Au3 Cu2 In3 Pd1 in P-62m, (10-10) surface, thickness t = 13.2 Å; HSE06 (remark: doubtful: it includes the strain energy of another functional's geometry); surface energy σ 1.02 J m⁻²
Ca2 O8 Ti3 in C2/m, (110) surface, thickness t = 15.7 Å; BEEF-vdW (remark: doubtful: it includes the strain energy of another functional's geometry); surface energy σ 0.81 J m⁻²
La1 Mg2 Zn4 in I4/mmm, (100) surface, thickness t = 3.5 Å; HSE06 (remark: doubtful: it includes the strain energy of another functional's geometry); surface energy σ 1.05 J m⁻²
Al1 Ga2 La1 Pt1 in Imm2, (100) surface, thickness t = 8.5 Å; rev-vdW-DF2 (remark: doubtful: it includes the strain energy of another functional's geometry); surface energy σ 1.36 J m⁻²
B2 Mo2 Ta1 in P4/mbm, (100) surface, thickness t = 12.1 Å; r2SCAN; surface energy σ 3.03 J m⁻²
Hf1 Mo1 N2 in Pnma, (100) surface, thickness t = 8.1 Å; HSE12s (remark: doubtful: it includes the strain energy of another functional's geometry); surface energy σ 3.46 J m⁻²
Fe1 In2 S4 in I-42m, (101) surface, thickness t = 9.9 Å; LDA (remark: doubtful: it includes the strain energy of another functional's geometry); surface energy σ 0.68 J m⁻²
MgCoGa2 in P21/c, (010) surface, 10.7 Å film; LDA (remark: doubtful: it includes the strain energy of another functional's geometry); surface energy σ 1.74 J m⁻²